IrLiNa2Br6 (P-3m1) | PET-OMat-S (machine-learned potential) | lowest zone-center optical phonon frequency (negative if imaginary): -46.70 cm-1
Zn3S2Te (R3m) | PET-OMAD-S (machine-learned potential) | lowest zone-center optical phonon frequency (negative if imaginary): 42.73 cm-1 | average lattice thermal conductivity at 300 K: 10.53 W/(m·K) | basal-plane (⊥ c) lattice thermal conductivity at T = 300 K: 11.72 W/(m·K) | lattice contribution to the c-axis thermal conductivity at 300 K: 8.136 W/(m·K) | average lattice thermal conductivity of the isotopically pure crystal at 300 K: 10.95 W/(m·K)